At the r2SCAN+rVV10 level, (Mg, Ta)-codoped w-AlN with Mg on 16.7% and Ta on 8.33% of cation sites ((0001) film at -1% biaxial strain, one quasi-random Al36Mg8Ta4N48 cell) shows a density of 4.080 g/cm3, an effective polar phonon frequency for E ⊥ c of 647 cm^-1 and an effective polar phonon frequency along c of 584 cm^-1.
At the rev-vdW-DF2 level, cyclo-C(CH₂CH₃)CH₂CH₂CH₂CH adsorbed on Ni(111) shows a shortest C–Ni bond length between adsorbate and surface of 2.04 Å and a maximum C–C bond distance in the adsorbate of 1.54 Å.
At the RPBE level, cubic Li1 Pd2 Sn1 (space group Fm3̄m) (remark: not checked against measurements; the lattice has imaginary phonons at 295 K in one or more functionals) shows a ρ₀λ figure of merit in the constant-mean-free-path approximation of 8.63 ×10⁻¹⁶ Ω m².
According to r2SCAN+rVV10, TaCl₅(ads) on surface-fluorinated monoclinic-phase HfO₂(1̄11) with 18.3 F per 100 Å² (coverage 0.76 per nm², intact) (remark: partly dissociated, with a bond stretched by over 18%; the surface is metastable, as it has a lower form; a bond of the surface opens) has a shortest bond from adsorbate Cl to surface Hf of 2.46 Å, a shortest bond from adsorbate Ta to surface F of 2.07 Å and a largest Δr(Ta–Cl) upon adsorption of 0.472 Å.
At the rev-vdW-DF2 level, an ordered monolayer of the carboxylic acid C13H26O2 (R-COOH → RCOO* + ½ H2, R = dodecyl) on clean ruthenium (0001) surface (5.29 molecules per nm², 1 per cell) (remark: this kind of calculation missed its lab check; such tilts were far too large) shows a polar angle of the tail axis measured from the substrate normal of 4 deg.
At the transition-state theory on r2SCAN+rVV10 level, the reaction SiH3Cl → SiH3* + Cl* on dehydrated a-SiO₂ (1.4 free OH nm⁻², strained and exposed Si) (1.45 nm² cell, gas at 10 Pa) (remark: this method missed its lab check on sticking probabilities; one patch of a glass that a learned potential made; the slab has a lower form) shows an Arrhenius activation energy referenced to the adsorbed state at 250 °C of 0.62 eV, a log10 of the prefactor of the reaction from the adsorbed state in s⁻¹ at 250 °C of 11.9, a common logarithm of the forward reaction rate coefficient (per second, from the adsorbed state) at 250 °C of 6.0, a log10(k_rev/s⁻¹) at 250 °C of -17.5 and a log10 of the reaction probability at 250 °C of -6.2.
According to ωB97M-V//ωB97X-D3(BJ), gaseous MoH4 (name: molybdenum tetrahydride) has a Mo 4d weight in the excess-electron MO of the relaxed anion of 64 %, a H 1s weight in the excess-electron MO of the relaxed anion of 30 %, a portion of the geometry-optimised anion's extra-electron orbital falling outside the shells occupied in the free atoms of 6 % and an excess-electron orbital RMS radius (optimised anion) of 1.7 Å.
At the PBEsol on rescaled r2SCAN geometries (VASP) level, Ge-site B at the (111) ESF in cubic Ge (space group Fd3̄m) (charge -1) (remark: not checked against measurements) shows an E_seg at the site nearest the fault plane, negative for binding of 0.021 eV and a segregation energy at the lowest-energy site near the fault (negative = bound) of 0.017 eV.